Calculations on hexagonal Zr4AlC2P in P-6m2 with DFT-r2SCAN yield an imaginary part of the dielectric constant due to interband transitions at 0.5 eV of 14, an imaginary part of the dielectric constant due to interband transitions at 0.75 eV of 16, an imaginary part of the dielectric constant due to interband transitions at 1 eV of 15, an imaginary part of the dielectric constant due to interband transitions at 1.25 eV of 19, an imaginary part of the dielectric constant due to interband transitions at 1.5 eV of 18 and an imaginary part of the dielectric constant due to interband transitions at 2 eV of 16.

Calculations on orthorhombic MoPt3Si4 in Pnma with DFT-r2SCAN yield an unscreened free-carrier plasma energy ħω_p of 3.19 eV, a minimum unscreened ħω_p over polarizations of 2.22 eV, a lowest plasmon energy of 21.19 eV, an opaque-surface solar absorptance α_sol of 54 %, a light transmittance τ_v of a 10 nm layer of 28 % and a spectral width of the indefinite-permittivity range of 0.00 eV.

With DFT-r2SCAN, we obtain for La3ScMg2 in P4/mmm (remark: metallic, and in good metals electrons carry most of the heat) a K/G of 1.85, a longitudinal speed of sound of 3.65 km s⁻¹, a transverse elastic wave velocity v_t of 2.04 km s⁻¹, a Debye velocity of 2.27 km s⁻¹, a Debye temperature (Θ_D) of 214 K and an amorphous limit of the lattice thermal conductivity of 0.43 W/mK.

Calculations on tetragonal Ba2CuGe2O7 in P-421m with r²SCAN shifted to the HSE06 gap yield a photon energy hν at the 1 per micron onset of direct absorption of 3.98 eV, a theoretical E_onset − E_g of 0.03 eV, a photon energy hν at the 10 per micron onset of direct absorption of 4.00 eV, a 589 nm absorption coefficient due to k-conserving transitions of 0.00 per μm and an ideal solar conversion efficiency of a 0.5 micron thick PV cell without phonon-assisted absorption of 0.0 %.

Calculations on Pb2SiO4 in P-1 with DFT-r2SCAN yield an electron effective mass for density of states calculations of 0.83 m_0, a conduction-band effective DOS at 300 K of 1.9e+19 per cm³, an energy separation between the two lowest conduction bands of 0.01 eV, a hole effective mass of 1.8 m_0, a density of states effective mass of holes of 2.2 m_0 and a valence-band effective DOS at 300 K of 8.1e+19 per cm³.

Calculations on C10H12Br4N2Pb in C2/m with r²SCAN+rVV10 yield an electron effective mass for density of states calculations of 6.2 m_0, a conduction-band effective DOS at 300 K of 3.8e+20 per cm³, an energy separation between the two lowest conduction bands of 0.00 eV, a hole effective mass of 0.67 m_0, a density of states effective mass of holes of 4.7 m_0 and a valence-band effective DOS at 300 K of 2.5e+20 per cm³.

With DFT-r2SCAN, we obtain for tetragonal ScMg3Au12 in P4/mmm a CIE 1976 lightness of 84, an a* of 4, a color parameter b* of 13 and a metric chroma C*_ab of 14.

Calculations on monoclinic Y3Ag2Zn4 in C2/m with DFT-r2SCAN yield a ρλ along the worst axis of 13.8 ×10⁻¹⁶ Ω m².

With r²SCAN+U, we obtain for NaMnBrCl2 in Cmcm an E above hull of 32 meV/atom and a ρ of 3.27 g/cm³.

With DFT-r2SCAN, we obtain for hexagonal Ca2Pt6Si3 in P-62m an average Bader volume of Ca of 12.3 Å^3, an average Bader volume of Pt of 22.7 Å^3 and an average Bader volume of Si of 10.7 Å^3.

Calculations on orthorhombic HfFeSi2 in Immm with DFT-r2SCAN yield a B_0 of 151 GPa.

Calculations on orthorhombic Y5ZrPt6 in Immm with DFT-r2SCAN yield an imaginary part of the dielectric constant due to interband transitions at 3 eV of 5.8 and an imaginary part of the dielectric constant due to interband transitions at 5 eV of 14.